Computed values

* BaSr2Sc2O6 (I4/mmm): HSE06 calculated largest gap near EF 3.381 eV, calculated E_gap (HOMO-LUMO) 3.381 eV